1. LiLa2Lu5Pd4 (space group P4/mmm): r²SCAN net moment 0.00 μB/atom
2. Cu3Sc2GaO6 (space group P63/mcm): r2SCAN+U net moment 0.00 μB/atom
3. LiCu3Bi8Te2 (space group P3m1): r2SCAN+rVV10 net moment 0.00 μB/atom
4. Ti2TaN3 (space group P63/mmc): r²SCAN net moment 0.00 μB/atom
5. Ti2NbRe (space group Fm-3m): r²SCAN net moment 0.00 μB/atom
6. Hf3NbN4 (space group Cmmm): r²SCAN net moment 0.00 μB/atom
7. SiAs3 (space group R-3m): r²SCAN net moment 0.00 μB/atom
8. Hf2Ta2C2SbP (space group P-6m2): GGA-PBEsol net moment 0.00 μB/atom
9. ScAsSe3 (space group P63/m): r2SCAN+rVV10 net moment 0.00 μB/atom
10. HgCd2ZnSb4 (space group P21): r²SCAN net moment 0.00 μB/atom
11. Hf2NH (space group P3m1): r²SCAN net moment 0.00 μB/atom
12. Ga2SnSe3 (space group P63mc): r2SCAN+rVV10 net moment 0.00 μB/atom